First-principles data

Sr in 5 nm of Ga19In17N36 / drift-diffusion with HSE06 capture coefficients and radiative matrix elements, and fixed Auger coefficients / IQE at an injection current density of 1000 A cm⁻²: 25.8 %